dimer-reconstructed Si(100)-(2×1) surface with each dimer atom capped by one H, etch step (*Si)2(*SiH)SiCl + Cl(g) → Si-Cl-Si, with the radical bridging the two atoms whose bond has parted (Cl• breaking the Si-Si dimer bond), A = 1.18 nm² per surface cell by r2SCAN+rVV10 (remark: its electronic state is in doubt) → length of the new Si-Cl bond in the product 2.33 Å